## Li5BaYCdBi2Sb2 in P3m1, temperature: 600, bands: hse06, carriers: electrons, doping: 19
strained cells' stresses (r2SCAN) results
P-wave modulus (AMSET input): 70 GPa

## RbCu2TaTe4 in Ama2, temperature: 300, bands: hse06, carriers: electrons, doping: 19
strained cells' stresses (r2SCAN+rVV10) results
P-wave modulus (AMSET input): 36 GPa

## GaSiO2N in C2/m, temperature: 300, bands: hse06, carriers: electrons, doping: 19
strained cells' stresses (r2SCAN) results
P-wave modulus (AMSET input): 394 GPa

## In2SeS2 in I41md
strained cells' stresses (r2SCAN+rVV10) results
P-wave modulus (AMSET input): 37 GPa

## ordered In0.875Ga0.125P in F-43m
strained cells' stresses (r2SCAN+rVV10) results
P-wave modulus (AMSET input): 120 GPa

## ordered ZnSn0.5Si0.5As2 in I-42m, temperature: 900, bands: hse06, carriers: electrons, doping: 19
strained cells' stresses (r2SCAN+rVV10) results
P-wave modulus (AMSET input): 127 GPa

## Ca3Al2Sb4 in Pnnm, temperature: 900, bands: hse06, carriers: holes, doping: 19
strained cells' stresses (r2SCAN) results
P-wave modulus (AMSET input): 76 GPa

## ScGeSbTe4 in Pnma, temperature: 900, bands: hse06, carriers: holes, doping: 19
strained cells' stresses (r2SCAN) results
P-wave modulus (AMSET input): 41 GPa

## ordered PbTe0.5Se0.5 in R-3m, temperature: 900, bands: hse06, carriers: electrons, doping: 19
strained cells' stresses (r2SCAN+rVV10) results
P-wave modulus (AMSET input): 87 GPa

## CsIn5Te8 in P2, temperature: 600, bands: hse06, carriers: holes, doping: 19
strained cells' stresses (r2SCAN+rVV10) results
P-wave modulus (AMSET input): 32 GPa

## Cs4CdGa12Sb6P4 in Cm
strained cells' stresses (r2SCAN) results
P-wave modulus (AMSET input): 103 GPa

## Ga4SnO8 in C2/m
strained cells' stresses (r2SCAN) results
P-wave modulus (AMSET input): 262 GPa